Calculated properties

formula	symmetry	theory	remark	E_f [eV per atom]
BiScO3	Cc	r2SCAN	-	-2.6
VMoP2	Imm2	HSE06	doubtful: it includes the strain energy of another functional's geometry	-0.8